Simulation summary

Q: What does PBE+D3(BJ) give for the (11-20) surface of CaAlAs [P3m1] (9.9 Å film)?
A: The CBM depth below vacuum is 3.34 eV.

Task: estimate the PBEsol result for B2 ZrRu(110) surface [Pm-3m] (6.9 Å thick).
Answer: density of electronic states g(E) within roughly 0.2 eV on either side of the Fermi level 0.823 states/eV per atom